NH₂/NH-terminated amorphous Si₃N₄ (4.3 NH₂/nm², 4.3 NH/nm²), reaction N-H* + MoCl5 → N-MoCl4* + HCl at a full inhibitor layer of pinacolborane (bound by HBpin + H* → BC6H12O2* + H2; 1.7 per nm²), in-plane cell area 1.16 nm²
functional: optB88-vdW//r2SCAN+rVV10
remark: not checked against measurements; its edge-sharing tetrahedra may be unusually reactive; one patch of a glass that a learned potential made; other bonds change too; the slab has a lower form
final-state energy with products adsorbed, relative to reactants at infinite separation: -1.12 eV
ΔE_r for non-interacting reactants going to non-interacting products: -0.53 eV

interstitially incorporated Cu in amorphous SrTiO₃, charge q = +2, average of all cells
functional: DFT (r2SCAN)
remark: a learned potential made the glass
Bader net charge q_B of Cu at the initial site of the migration path: 1.13 e
total magnetisation at the starting point of the migration path: 1 Bohr magnetons
d_NN(Cu) in the initial state of migration: 1.93 Å
E_strain of the glass (initial state of migration): 3.25 eV

reaction iPr-dad* → 2 CH3CH(CH3)NCH* on Ni/Si-terminated NiSi(111), iPr-dad: 1,4-diisopropyl-1,4-diazabutadiene
functional: rev-vdW-DF2
remark: this method missed its lab check; the barrier may be too low, as DFT didn't follow the whole path
TS energy vs. gas-phase reactant: -2.80 eV

an extra Na atom in amorphous Ta2O5, charge +1, Fermi level at mid-gap, mean over cells' lowest sites
functional: DD-PBE0 on r2SCAN geometries
remark: not checked against measurements; a learned potential made the glass
solution energy relative to an isolated Na atom: -4.14 eV

gas-phase dissociation WCp(CO)2 → W(CO)2 + Cp
functional: ωB97M-V//ωB97X-D3(BJ)
remark: not checked against measurements; a ground state's spin is unsure
bond dissociation energy at 0 K: 5.05 eV

zinc-blende GaSb in F-43m, Zn on Ga's site, charge -1
functional: DFT-PBEsol
remark: the host's gap nearly or wholly closes in this functional
Zn self-force constant (same in all directions): 6.2 eV/Å²

gaseous SiMe2Et, name: ethyldimethylsilicon
functional: ωB97M-V without VV10//ωB97X-D3(BJ)
dipole moment μ: 0.67 D

bare TiN(100) compared with a-Si₃N₄ terminated by 4.3 NH₂ and 4.3 NH groups per nm², initial uptake of bis(ethylcyclopentadienyl)ruthenium after the inhibitor hexamethyldisilazane (100 Pa; a layer with a one-molecule gap in each cell wherever it stays), precursor pressure of 10 Pa
functional: transition-state theory on r2SCAN+rVV10 (no better than guessing on published processes)
remark: this method missed its lab check on sticking probabilities; first steps on ideal surfaces, not a film's selectivity; one patch of a glass that a learned potential made; the limits are for a further step that takes 1 s or no time; the slab has a lower form; this approach missed its lab check on selectivity; uptake on Si3N4 is rough; uptake on TiN(100) is rough
lower limit of log10(uptake rate on TiN(100) / uptake rate on Si₃N₄) at 150 °C: 23.0
log10(r_TiN(100)/r_Si₃N₄) upper bound (150 °C): 24.2

isolated I⁰–W⁰ atom pair, lowest-energy electronic solution found, interaction potential in units of the bare nucleus–nucleus Coulomb energy
functional: scalar-relativistic r2SCAN
remark: not checked against measurements; lacks spin-orbit coupling, which matters here
Coulomb screening function at an internuclear distance of 2 Å: 6.94e-05
Coulomb screening function at an internuclear distance of 2.2 Å: -5.7e-05
Coulomb screening function at an internuclear distance of 2.4 Å: -0.000119

Si–N bond cleavage in Si(NH₂)₃-NHBH₂ (a cluster model of SiBN) by HF₂⁻ in aqueous solution, 3 additional explicit H₂O, etchant at 1 mol L⁻¹, associative reaction path
functional: ωB97M-V/C-PCM//B3LYP-D4
remark: this method missed its lab check
Gibbs free energy of association of the separated reactants into the reactant complex at 25 °C: 44.0 kJ/mol
Gibbs free energy of the first transition state (Si-F bond formation) relative to the separated reactants at 25 °C: 50.3 kJ/mol
G_rel of the 1st intermediate (adduct, T = 25 °C, referenced to separated reactants): -6.7 kJ/mol
G_rel of the 2nd TS (H transfer, 25 °C, reference: reactants at infinite separation): 79.8 kJ/mol
Gibbs free energy of the second intermediate (adduct) relative to the separated reactants at 25 °C: 57.1 kJ/mol
relative Gibbs energy of TS3 (Si-N scission and H transfer, 25 °C, separated reactants = 0): 76.2 kJ/mol

amorphous Ga2O3, O atom (bonded to 3 Ga; 3.75 Å from the defect) at an O vacancy holding two H (charge 0; as two H on metals; the missing O was bonded to 3 Ga; nearest metals Ga at 1.7 Å, Ga at 1.9 Å, Ga at 2.1 Å, Ga at 2.9 Å and Ga at 3.2 Å)
functional: LAK on r2SCAN geometries
remark: such values missed their lab check; a learned potential made the glass
oxygen-17 quadrupolar coupling C_Q: 7.15 MHz

initially unpassivated copper (111) surface with sulfur adsorbed to an areal density of 13.7 atoms/nm², reaction H2S(g) → S(surface) + H2(g), 0.66 nm² slab cell
functional: RPBE//r2SCAN+rVV10
remark: r2SCAN+rVV10 missed its lab check; a rebuilt layer, which a real surface needn't reach
mean ΔE_rxn from zero up to this coverage: -0.25 eV

the reaction Ir(acac)3* → Ir(CH3C(O)CC(CH3)O)(acac)2* + H* on Ir(111), acac: acetylacetonate
functional: rev-vdW-DF2
carbon-hydrogen distance in the activated complex (bond being broken): 1.54 Å
imaginary frequency of the transition state (magnitude, rigid slab): 846 cm^-1
Q_ads^TS (Bader, net): -0.50 e
zero-point energy contribution to the forward activation barrier: -0.17 eV

reaction Mo((CH3)3CN)(N(CH3)2)2* → Mo(N(CH3)2)2* + (CH3)3CN* on Si-terminated Mo3Si(110)
functional: rev-vdW-DF2
molybdenum-nitrogen distance in the activated complex (bond being broken): 2.50 Å
imaginary frequency of the transition state (magnitude, rigid slab): 125 cm^-1
Q_ads^TS (Bader, net): -1.94 e
zero-point energy contribution to the forward activation barrier: -0.06 eV

Si-rich a-SiN:H with 13 at.% H (Si₅₂N₅₆H₁₆ model), reaction Si-N + H2 → Si-H + H-N of one molecule with one Si-N bond, for cleavage of one 1.79 Å bond selected for a low saddle-point energy, between the attacked Si (bonded to 2 N, 2 Si) and the leaving N (bonded to 3 Si, at 112° and 115° to the bond)
functional: r2SCAN+rVV10
remark: the glass is a bond-switching model
zero-point energy correction to the pre-reaction complex energy (relative to the free gas and the empty glass): 0.12 eV

SiO2 on relaxed Si0.25Ge0.75(001), Si atom (bonded to 1 Si at 2.33 Å and 3 Ge at 2.41 to 2.42 Å; 2.4 Å into the Si0.25Ge0.75 from the interface) in a stack
functional: r2SCAN ΔSCF on HSE06 geometries
remark: atoms' shifts narrowly missed their lab check; one small model of the interface; the alloy is an ordered stand-in; the frozen core made Si's shifts 12% too large in test molecules
ΔBE(Si 2p) vs. the Si₀.₂₅Ge₀.₇₅ interior mean: -0.02 eV